{"formula": "KTl2TaSe4", "sg": "#121", "xc": "r2SCAN", "enthalpy of formation [eV per atom]": -0.92}
{"formula": "Sn3PbSSe2Te", "sg": "#139", "xc": "LDA", "remark": "doubtful: it includes the strain energy of another functional's geometry", "enthalpy of formation [eV per atom]": -0.45}
{"formula": "K4ThO4", "sg": "C2/m", "xc": "SevenNet-0 (machine-learned potential)", "enthalpy of formation [eV per atom]": -2.12}
{"formula": "Rb2HgO2", "sg": "#139", "xc": "r2SCAN+D4", "enthalpy of formation [eV per atom]": -1.17}